Task: estimate the PBEsol result for Cs2MoBr6 [P-3m1].
Answer: mean atomic volume 32.9 Å3/atom

Task: estimate the r²SCAN result for CsBaSb [P4/nmm].
Answer: mean atomic volume 53.3 Å3/atom

Q: What does SevenNet-l3i5 (machine-learned potential) give for AgGa2HgO4 [P-6m2]?
A: The mean atomic volume is 13.1 Å3/atom.

Task: estimate the r²SCAN result for P4Sc2Ti3Zr3 [Pmn21] (2 + 2 superlattice).
Answer: mean atomic volume 17.1 Å3/atom